crystal; case; functional; remark; E_seg relative to a substitutional site in bulk Ir (negative if bound) [eV]
fcc Ir symmetric tilt Σ5 (210)/[001] GB with Cl solute; substituting for Ir 1.1 Å from the boundary plane, one solute atom per 0.83 nm²; r²SCAN; this method missed its lab check; -1.90